First-principles data

Crystal, Symmetry, Case, Functional, Remark, Formation energy from the elements [eV atom⁻¹], lab value
GaAlAsSb, "R3m, #160", -, PBE, -, -0.27, -
Hg₂Zn₄Se₅Te, "P3m1, #156", -, WC, doubtful: it includes the strain energy of another functional's geometry, -0.45, -
NiCu₇, "Fm3̄m, #225", -, PET-OMat-S (machine-learned potential), -, 0.00, -
TiNi₂Al₃, "P3̄m1, #164", -, PBE, -, -0.31, -
Co2NiSn6, P-3m1, -, PBE, -, -0.11, -
W₂Mo₂GeSi₇, "Pm, #6", -, MACE-MPA-0 (machine-learned potential), -, -0.38, -
HfNb₂CN₂, "C2/m, #12", -, PBEsol, -, -1.29, -
TiHf₂TaSi₄, "Pmmm, #47", -, MACE-MPA-0 (machine-learned potential), -, -0.39, -
Mg₂PbZn₃Te₆, "P3m1, #156", -, PBEsol, -, -0.46, -
GeSb2Te4, I-4m2, -, RPBE, doubtful: it includes the strain energy of another functional's geometry, 0.05, GeSb2Te4 (phase not stated): formation enthalpy -92 kJ/mol
MgSn₂ZnO₄, "P4/nmm, #129", -, MACE-MPA-0 (machine-learned potential), doubtful: it includes the strain energy of another functional's geometry, -1.63, -
In₂AlSb₃, "P3̄m1, #164", -, PBEsol, -, 0.01, -
ordered Hf₀.₂₅Zr₀.₇₅O₂, "I4̄2m, #121", -, SevenNet-l3i5 (machine-learned potential), -, -3.35, -
Re₆SiGeC₂, "P4/mmm, #123", -, PBE, -, 0.50, -
W2SSe2Te, P3m1, P3m1 order with 10% unlike pairs, LDA, doubtful: it includes the strain energy of another functional's geometry, -0.55, -
Fe₃Ag₃Se₄, "Cm, #8", -, PBEsol, -, 0.09, -
Cs₂S₃ (dicesium trisulfide), "Cmc2₁, #36", -, PBE, -, -0.84, -
Fe₃C₂Ge, "P6₃/mmc, #194", -, PBEsol, -, 0.11, -
TaPt₂Te₆, "C2/m, #12", -, optB88-vdW, -, -0.23, -
ordered Ga₀.₂₅Al₀.₇₅N, "Cc, #9", -, SCAN, doubtful: it includes the strain energy of another functional's geometry, -1.44, -
PbHfO₃ (lead hafnium oxide), "I4/m, #87", -, rSCAN, doubtful: it includes the strain energy of another functional's geometry, -2.82, -
RuCoNiSi6, I4mm, -, PBEsol, -, -0.48, -
Ge₂SiN₄, "Imma, #74", -, PBE, doubtful: it includes the strain energy of another functional's geometry, -0.27, -
AgNiW₂O₈, "C2/c, #15", -, PBE+U, -, -1.72, -
Zr₄Se₄TeS₃, -, two-dimensional (2D) nanosheet, PET-MAD-S 1.6 (machine-learned potential), -, -1.59, -
LaSbRu₂O₆, "R32, #155", -, PBE, doubtful: it includes the strain energy of another functional's geometry, -1.50, -
Hf₄C₃N, "R3̄m, #166", -, SevenNet-l3i5 (machine-learned potential), -, -1.25, -
Co₄VZrSi₄, "C2/m, #12", -, PBE, doubtful: it includes the strain energy of another functional's geometry, -0.54, -
Ge2ZnO3, C2/m, -, LDA, -, -1.33, -
Cd₅ZnS₃Se₃, "P3m1, #156", -, LAK, doubtful: it includes the strain energy of another functional's geometry, -0.87, -
LaYO3, P3m1, -, PBE, -, -3.42, -
NaAg2BiTe4, I-42m, -, PBE, doubtful: it includes the strain energy of another functional's geometry, -0.15, -